## NiSi (Pnma), C migration by the interstitial mechanism
DFT-r2SCAN results
remark: not checked against measurements; one hop wasn't confirmed by a DFT saddle, so a barrier may be higher; reaching this path from the most stable site may cost more
diffusion barrier along [100] without ZPE correction: 1.00 eV
zero-point-corrected activation energy for migration in the [100] direction: 0.97 eV